Simulation summary

compound	space group	functional	energy of formation [eV per atom]	experimental value
RuBi4Br2 (ruthenium bismuth bromide)	C2/m	r²SCAN+rVV10	-0.33	-
Li2ZnGe3 (lithium zinc germanide)	Pmn21	r²SCAN	-0.23	-
HLi2MgSb	P4/mmm	HSE	-0.53	-
BeCl3Li3Te	R3m	r²SCAN+rVV10	-1.56	-
strontium hydride iodide (SrHI)	P4/nmm	r²SCAN+rVV10	-1.39	-
Ra2PbF6 (radium lead fluoride)	Imm2	HSE	-3.40	-
yttrium monotelluride (YTe)	P63/mmc	GGA-PBE	-1.34	-
CO4Sr2	Amm2	r²SCAN	-2.48	-
lithium iodide (LiI)	P63/mmc	r²SCAN+rVV10	-1.37	LiI (Fm-3m): formation enthalpy -270.08 kJ/mol, or -1.3996 eV/atom (single crystal, 298.15 K, solution calorimetry)
TlMnF4·H2O	C2/c	r²SCAN+U	-2.08	-
CaMgPt2O6 (calcium magnesium platinum oxide)	C2/m	r²SCAN	-1.68	-
BCl2Nb2	P-3m1	r²SCAN+rVV10	-1.26	-
Y2NiAs2 (yttrium nickel arsenide)	P63/mmc	r²SCAN+rVV10	-1.43	-
LuAuS2 (lutetium gold sulfide)	Pnma	r²SCAN	-1.46	-
intermetallic Th2RhAu	Fm-3m	r²SCAN	-0.61	-
intermetallic MgPt2Sn2	P-4m2	GGA-PBEsol	-0.35	-
NbMnGe	P-62m	r²SCAN	-0.43	-
K2Ta3Br9 (potassium tantalum bromide)	C2/m	r²SCAN+rVV10	-1.31	-
KLaGeS4	P21	r²SCAN	-1.52	-
YCuTe2	P63mc	HSE	-1.12	-
Cs2AgLaF6 (cesium silver lanthanum fluoride)	Fm-3m	r²SCAN	-3.15	-
LiMgSi (lithium magnesium silicide)	F-43m	GGA-PBEsol	-0.01	-
inverse perovskite LiSrH3	Pm-3m	r²SCAN	-0.61	-
intermetallic Hf6CoAl2	P-62m	r²SCAN	-0.33	-